monoclinic As$_2$Te$_3$
functional: r2SCAN+rVV10
density: 6.03 g/cm³
energy above competing phases: -8 meV/atom
cohesive energy: 2.72 eV/atom
experiment: density 6 g/cm³ (300 K), cohesive energy 2.64 eV per atom (heats of formation)

TiBa$_2$OF$_6$ (#9)
functional: r²SCAN
density: 4.89 g/cm³
energy above competing phases: 7 meV/atom
cohesive energy: 5.67 eV/atom